{"compound": "CaCeAlO₄", "space_group": "I4mm", "method": "r²SCAN+U", "K0 [GPa]": 170}
{"compound": "Nb₃TeI₇", "space_group": "P3m1", "method": "r²SCAN+rVV10", "K0 [GPa]": 28}
{"compound": "CsLa₂PS₂", "space_group": "R3̄m", "method": "r²SCAN+rVV10", "K0 [GPa]": 50}
{"compound": "YAl₃Te₆", "space_group": "P2/m", "method": "r²SCAN+rVV10", "K0 [GPa]": 29}
{"compound": "NbWCo₂BC", "space_group": "Pmc2₁", "method": "PBEsol", "K0 [GPa]": 343}
{"compound": "PaSbO₄", "space_group": "Pna2₁", "method": "r2SCAN", "K0 [GPa]": 38}
{"compound": "BaNb2O3", "space_group": "I4/mmm", "method": "r2SCAN", "K0 [GPa]": 145}
{"compound": "La₂SnO₂Cl", "space_group": "P4/nmm", "method": "r²SCAN+rVV10", "K0 [GPa]": 75}
{"compound": "Y₂ThSiON₄", "space_group": "I4/mcm", "method": "r2SCAN", "K0 [GPa]": 198}
{"compound": "CaPd₃Se₄", "space_group": "Pm3̄n", "method": "r2SCAN", "K0 [GPa]": 88}
{"compound": "CsGa3Te4", "space_group": "Cmmm", "method": "r²SCAN+rVV10", "K0 [GPa]": 22}
{"compound": "SrY₂Sc₂Si₂S", "space_group": "P4/nmm", "method": "r2SCAN", "K0 [GPa]": 68}
{"compound": "BaZr₂Ir₃PtAl₂", "space_group": "P4/nmm", "method": "r2SCAN", "K0 [GPa]": 60}
{"compound": "TlBa2NbO6", "space_group": "Fm-3m", "method": "r2SCAN", "K0 [GPa]": 143}
{"compound": "KNaMo₃O₁₀", "space_group": "Pnma", "method": "r²SCAN+U", "K0 [GPa]": 37}
{"compound": "Ti2S3", "space_group": "P63/mmc", "method": "r2SCAN", "K0 [GPa]": 33}
{"compound": "Ag₅Fe₄Ga₃Se₁₂", "space_group": "P1", "method": "r2SCAN", "K0 [GPa]": 57}
{"compound": "Ca₂ScSbN₄", "space_group": "P2/c", "method": "r²SCAN+rVV10", "K0 [GPa]": 160}
{"compound": "K₃SbO", "space_group": "P1", "method": "r2SCAN", "K0 [GPa]": 14}
{"compound": "BaLaAlTiO₆", "space_group": "P4mm", "method": "r2SCAN", "K0 [GPa]": 190}
{"compound": "Mn₃Al₂Si₄", "space_group": "C2", "method": "r2SCAN", "K0 [GPa]": 179}
{"compound": "Ba₂PdPt", "space_group": "P3̄m1", "method": "r2SCAN", "K0 [GPa]": 47}
{"compound": "Cu7NiO4", "space_group": "R-3m", "method": "r2SCAN", "K0 [GPa]": 106}
{"compound": "CsC4Bi2Se", "space_group": "P2/m", "method": "r2SCAN", "K0 [GPa]": 43}
{"compound": "CoPt₂", "space_group": "P6₃/mmc", "method": "r2SCAN", "K0 [GPa]": 233}
{"compound": "BeAl₂O₄", "space_group": "P3̄m1", "method": "r2SCAN", "K0 [GPa]": 226, "experimental value": "BeAl2O4 (olivine, Pnma): bulk modulus 242 GPa (single crystal, 300 K, isothermal, K' fixed at 4, natural sample, high-pressure X-ray diffraction)"}
{"compound": "V₂Ru₃Ir₃", "space_group": "P6̄m2", "method": "r2SCAN", "K0 [GPa]": 325}
{"compound": "WCo₂Ru", "space_group": "Cmcm", "method": "r2SCAN", "K0 [GPa]": 250}
{"compound": "NbS", "space_group": "P4/nmm", "method": "r²SCAN+rVV10", "K0 [GPa]": 149}
{"compound": "LaReBeB₃", "space_group": "Pbam", "method": "r2SCAN", "K0 [GPa]": 179}
{"compound": "MgZrNi3ZnSb3", "space_group": "Cm", "method": "r²SCAN+rVV10", "K0 [GPa]": 114}
{"compound": "Li₁₅Hf₈N₁₆", "space_group": "P3m1", "method": "r2SCAN", "K0 [GPa]": 146}